Calculated properties

crystal & case & theory & remark & result \\
\hline
the reaction cyclo[C(CH2CH3)CH2CHCHCHCH]* → PhEt* + H* on Ru(10-11) & PhEt: ethylbenzene & optB88-vdW//rev-vdW-DF2 & not checked against measurements & reaction energy E$_{rxn}$, non-interacting separate adsorbates -0.66 eV \\
hydroxylated α-Al2O3(0001), with 15.3 bridging OH per nm² & reaction O-H* + SiHCl3 → O-SiHCl2* + HCl (first ligand exchange), 1.37 nm² cell & ωB97M-V//r2SCAN+rVV10 & r2SCAN+rVV10 missed its lab check on barriers & activation energy from the adsorbed state 0.54 eV; E$_{TS}$ relative to separated reactants 0.04 eV; overall reaction barrier, maximum energy rise from any state to a subsequent state, including product desorption 0.54 eV \\
Mo(110) (clean surface) & reaction Mo(NtBu)2(NMe2)2 → Mo(NtBu)(NMe2)2* + NtBu* (Mo(NtBu)2(NMe2)2 = bis(tert-butylimido)bis(dimethylamido)molybdenum) at a full inhibitor layer of butanethiol (bound by BuSH → C4H9S* + ½ H2; 5.9 per nm²), less one molecule per cell,, 1.54 nm² cell, gas at 10 Pa & transition-state theory on rev-vdW-DF2//r2SCAN+rVV10 & not checked against measurements; a surface atom is drawn up, over an unknown barrier; from a constrained structure, not a true saddle; its electronic state is in doubt; the final products' energy is unknown; with estimated vibrations & log10 of the net rate per site in s⁻¹ at 150 °C, ignoring competing reactions -78.9; log10 of the net rate per site in s⁻¹ at 250 °C, ignoring competing reactions -65.1; log10 of the net rate per site in s⁻¹ at 350 °C, ignoring competing reactions -55.6 \\
low-density amorphous structure of InGaZnO$_{4}$ at 5.24 grams per cubic centimetre & O atom (bonded to 1 In, 1 Ga and 1 Zn; 3.28 Å from the defect) at an O vacancy holding one H (charge -1; as H on metal; the missing O was bonded to 1 In and 2 Zn; nearest metals Zn at 1.9 Å, In at 2.4 Å, Zn at 2.8 Å, Ga at 3.2 Å and Ga at 3.4 Å) & LAK on r2SCAN geometries & such values missed their lab check; a learned potential made the glass; metals trap two of the electrons, and in HSE06 such forms are almost never as stable as charge +1 & nuclear quadrupole coupling constant C_Q of ¹⁷O 3.37 MHz \\
δ-ZnCl2(100) & reaction Zn* + 2 Cl* + TMEDA(g) → Zn vacancy + ZnCl2(TMEDA)(g) (TMEDA = tetramethylethylenediamine) at a top Zn atom (originally bonded to 4 Cl), 1.82 nm² cell & HSE06-D3(BJ)//r2SCAN+rVV10 & not checked against measurements & energy of the overall reaction per atom removed 0.77 eV \\
model SiOCH: methylated a-SiO$_{2}$, 2.8 Si-CH$_{3}$ nm⁻², 1.4 OH nm⁻² & reaction O-H* + Ru(chd)(CO)3 → O-Ru(CO)3(chd·H)* (Ru(chd)(CO)3 = tricarbonyl(1,3-cyclohexadiene)ruthenium) at a full inhibitor layer of butylphosphonic acid (bound by BuPO3H2 + OH* → PC4H10O3* + H2O; 0.7 per nm²), 1.45 nm² cell, gas at 10 Pa & transition-state theory on optB88-vdW//r2SCAN+rVV10 & not checked against measurements; a higher saddle may lie on the way; an unconfirmed saddle; one patch of a glass that a learned potential made; the slab may have a lower form; with estimated vibrations & log10(k/s⁻¹) from the adsorbed state at 250 °C -18.3 \\
clean IrO$_{2}$(110) & surface Ir atom (bonded to 5 O; 1.3 Å below the surface's top heavy atom; one of 6 alike) & RPBE ΔSCF on r2SCAN+rVV10 geometries & its lab check passed, but had no case like this; the thin slab distorts; its calibration, in a metal, may not carry over & Ir 4f7/2 binding energy (referenced to the Fermi level, calibrated to one measured line) 61.24 eV \\
O vacancy near the interface of monoclinic-phase HfO$_{2}$(001) on an amorphous SiO$_{2}$ layer & 0.5 Å into the monoclinic HfO2 from interface 2, at a site bonded to 2 Hf + 1 Si & TASK & one site in one model; includes a wider rearrangement of the stack; the same calculation in HSE06 missed its lab check & height of the +2/+1 charge-state transition level above the valence band maximum of monoclinic HfO$_{2}$ 2.77 eV; height of the +1/0 charge-state transition level above the valence band maximum of monoclinic HfO$_{2}$ 3.41 eV \\